* ordered Cd0.75Zn0.25Se [Pm, no. 6]: r²SCAN lattice constant a 6.959 Å, lattice constant b 4.238 Å, cell parameter along the c axis 7.385 Å
* ordered Sn0.1Ge0.9 [I-4m2, no. 119]: r²SCAN electronic DOS in a window of about ±0.4 eV centered on the Fermi energy 0.030 states/eV per atom
* barium iridate [C2/c, no. 15], Lu-for-Ba substitution (10-fold site), 1 out of 6: PBEsol substitutional energy -0.7 eV
* SrPb2Te3 [P-3m1], (11-20) surface, 6.9 Å film: HSE06 calculated minimum direct band gap 0.992 eV